DFT results

[PBEsol] CdFeSSe (space group Cm): net magnetic moment = 0.00 μB per atom
[r²SCAN+rVV10] AlCu₄Si (space group #187) (remark: doubtful: it includes the strain energy of another functional's geometry): formation energy = -0.01 eV per atom
[PBE+D3(BJ)] MgN₂Si (space group #187): density of states within about 0.2 eV of the Fermi level = 0.614 states/eV per atom, mean Fermi velocity = 2.077 10⁵ m/s
[PBEsol] Pb2Ti2P3F3 (space group Pmmm): lattice constant a = 3.925 Å, lattice constant b = 4.951 Å, lattice constant c = 8.923 Å, density = 6.322 g/cm³, mean distance to the nearest neighbour = 2.330 Å, shortest distance from Pb to its first shell of neighbours = 2.870 Å